Simulation summary

1. bare NiAl(110), C atom (bonded to 2 H, N and C; one of 2 alike) of intact adsorbed SiH3(NEt2), coverage 1.08 per nm²: PBEsol ΔSCF on r2SCAN+rVV10 geometries (remark: its lab check passed, but had no case like this; the hole is probably overscreened in this small cell) C 1s BE (vs. EF, one-point calibration to experiment) 285.89 eV
2. Si(100)-p(2×2) (clean, buckled dimers), C atom (in C9H24HfN3; bonded to 2 H, N and C; one of 3 alike) of the adsorbed product of the step Hf(NEtMe)4 → Hf(NEtMe)3* + NEtMe*, coverage 0.85 per nm²: PBEsol ΔSCF on r2SCAN+rVV10 geometries (remark: its lab check passed, but had no case like this; the product may have lower forms) C 1s binding energy (referenced to the vacuum level of the adsorbate-free surface, calibrated to one measured line) 290.88 eV
3. hydroxylated α-Al2O3(0001), with 15.3 bridging OH per nm², C atom (in a molecule with no bond to the surface; bonded to H and 2 C; one of 5 alike) of intact adsorbed aniline, coverage 0.73 per nm²: r2SCAN ΔSCF on r2SCAN+rVV10 geometries C 1s binding energy (referenced to the vacuum level of the adsorbate-free surface, calibrated to one measured line) 289.37 eV
4. bare Ru(0001), C atom (in CH3O2S; bonded to 3 H and S) of reacted MeSO3H (split into CH3O2S (on Ru) and OH (on Ru)), coverage 0.99 per nm²: PBEsol ΔSCF on r2SCAN+rVV10 geometries (remark: its lab check passed, but had no case like this; other products may be lower) C 1s BE (vs. EF, one-point calibration to experiment) 285.17 eV